{"compound": "(0001)-oriented wurtzite Al0.67Sc0.33N between shorted (111)-oriented platinum electrodes", "system": "8 cation planes thick, ordered alloy with zigzag chains of the rarer cation, fcc Pt strained to fit the film, single domain, with In in place of all the outermost cations at its top interface, polarized away from the top interface", "method": "r2SCAN+rVV10", "remark": "not checked against measurements; an interface reacted", "shift of the top interface's electron barrier from the stoichiometric interface's [eV]": 0.65}
{"compound": "a shorted capacitor of polar (Pca21) ZrO2 (001) between Mo(110) electrodes", "system": "8 cation planes thick, bcc Mo strained to fit the film, abrupt single-domain model, polarization counted from cubic fluorite, with 1/2 O added and 1/2 H added for each outermost cation at its top interface, polarized toward the top interface", "method": "LDA on r2SCAN+rVV10 geometries", "remark": "not checked against measurements", "shift of the top interface's electron barrier from the stoichiometric interface's [eV]": -0.04}
{"compound": "(001)-oriented polar orthorhombic HfO2 (space group Pca2_1) between short-circuited (110)-oriented tungsten electrodes", "system": "8 cation planes, bcc W electrodes strained to the film, abrupt interfaces, single domain, P relative to cubic fluorite, top interface with 1/2 O removed and 1/2 N added per outermost cation, P pointing toward the top interface", "method": "LDA on r2SCAN+rVV10 geometries", "remark": "not checked against measurements", "shift of the top interface's electron barrier from the stoichiometric interface's [eV]": -0.85}
{"compound": "ferroelectric orthorhombic (Pca2_1) Hf0.5Zr0.5O2(001) sandwiched between RuAl(110) electrodes under short-circuit conditions", "system": "8 cation layers, ordered alloy, CsCl-structure RuAl lattice-matched to the film, abrupt monodomain, P measured from cubic fluorite, top interface with an extra 1/2 O per outermost cation, polarization directed toward the top interface", "method": "r2SCAN+rVV10", "remark": "not checked against measurements", "shift of the top interface's electron barrier from the stoichiometric interface's [eV]": -0.04}
{"compound": "short-circuited IrO2(100)/Hf0.5Zr0.5O2(001)/IrO2(100) capacitor with a polar Pca2_1 film and O-terminated electrodes", "system": "8 cation planes thick, ordered alloy, rutile IrO2 strained to fit the film, abrupt single-domain model, polarization counted from cubic fluorite, with 1/2 N added for each outermost cation at its top interface, polarized away from the top interface", "method": "LDA on r2SCAN+rVV10 geometries", "remark": "not checked against measurements; an electrode reconstructed; the reference film became distorted at an interface", "shift of the top interface's electron barrier from the stoichiometric interface's [eV]": -0.57}
{"compound": "short-circuited TiN(111)/ZrO2(001)/TiN(111) capacitor with a polar Pca2_1 film and Ti-terminated electrodes", "system": "8 cation planes thick, rock-salt TiN strained to fit the film, abrupt single-domain model, polarization counted from cubic fluorite, with 1/2 O removed for each outermost cation at its top interface, polarized away from the top interface", "method": "r2SCAN+rVV10", "remark": "not checked against measurements; a band edge is near the Fermi level in r2SCAN+rVV10, so carriers may spill into the film in the reference capacitor; electrons in the film probably pin an interface's barrier in the reference capacitor", "shift of the top interface's electron barrier from the stoichiometric interface's [eV]": 0.00}
{"compound": "a shorted capacitor of polar (Pca21) Hf0.5Zr0.5O2 (111) between Rh(111) electrodes", "system": "6 cation planes thick, ordered alloy, fcc Rh strained to fit the film, abrupt single-domain model, polarization counted from cubic fluorite, with 1/2 O removed and 1/2 F added for each outermost cation at its top interface, polarized toward the top interface", "method": "RPBE on r2SCAN+rVV10 geometries", "remark": "not checked against measurements", "shift of the top interface's electron barrier from the stoichiometric interface's [eV]": -0.15}
{"compound": "short-circuited TiN(111)/HfO2(001)/TiN(111) capacitor with a polar Pca2_1 film and Ti-terminated electrodes", "system": "8 cation planes thick, rock-salt TiN strained to fit the film, abrupt single-domain model, polarization counted from cubic fluorite, with 1/2 O added and 1/2 H added for each outermost cation at its top interface, polarized toward the top interface", "method": "PBEsol on r2SCAN+rVV10 geometries", "remark": "not checked against measurements", "shift of the top interface's electron barrier from the stoichiometric interface's [eV]": -0.09}
{"compound": "(001)-oriented polar orthorhombic Hf0.5Zr0.5O2 (space group Pca2_1) between short-circuited (110)-oriented molybdenum electrodes", "system": "thickness 8 cation planes, ordered alloy, bcc Mo at the film's in-plane lattice, abrupt single-domain model, polarization from the cubic fluorite reference, at the top interface outermost cations entirely Nb plus 1/2 O per outermost cation, P pointing down, away from the top interface", "method": "PBEsol on r2SCAN+rVV10 geometries", "remark": "not checked against measurements", "shift of the top interface's electron barrier from the stoichiometric interface's [eV]": 0.50}
{"compound": "a shorted capacitor of wurtzite Al0.67Sc0.33N (0001) between W(110) electrodes", "system": "8 cation planes thick, ordered alloy with zigzag chains of the rarer cation, bcc W strained to fit the film, abrupt single-domain model, with 1 N added for each outermost cation at its top interface, polarized away from the top interface", "method": "TASK on r2SCAN+rVV10 geometries", "remark": "not checked against measurements; an electrode reconstructed", "shift of the top interface's electron barrier from the stoichiometric interface's [eV]": 1.65}
{"compound": "(0001)-oriented wurtzite Al0.67Sc0.33N between shorted (110)-oriented molybdenum electrodes", "system": "8 cation planes thick, ordered alloy with zigzag chains of the rarer cation, bcc Mo strained to fit the film, abrupt single-domain model, with 1/3 N removed and 1/3 O added for each outermost cation at its top interface, polarized toward the top interface", "method": "PBEsol on r2SCAN+rVV10 geometries", "remark": "not checked against measurements", "shift of the top interface's electron barrier from the stoichiometric interface's [eV]": -0.52}
{"compound": "tetragonal BaTiO3(001) thin film (space group P4mm) with platinum (001) top and bottom electrodes shorted together", "system": "17 cation planes thick, ending in TiO2, fcc Pt strained to fit the film, abrupt single-domain model, with Al in place of all the outermost cations at its top interface, polarized toward the top interface, reached by spontaneous reversal from the opposite polarity", "method": "PBEsol on r2SCAN+rVV10 geometries", "remark": "not checked against measurements; carriers spilled into the film in r2SCAN+rVV10, so barriers and fields reflect a pinned band edge, not the interface; carriers spilled into the film in r2SCAN+rVV10, so barriers and fields reflect a pinned band edge, not the interface in the reference capacitor", "shift of the top interface's electron barrier from the stoichiometric interface's (with the stoichiometric capacitor polarized the opposite way) [eV]": -0.44}